First-principles data

Q: What does hybrid DFT (HSE06) give for B2 ScIr [Pm-3m]?
A: The theoretical band-gap energy is 0.00 eV.

Task: estimate the DFT (r2SCAN) result for Ca1 N2 Sn1 [R-3m, No. 166].
Answer: atomic volume 19.3 Å3/atom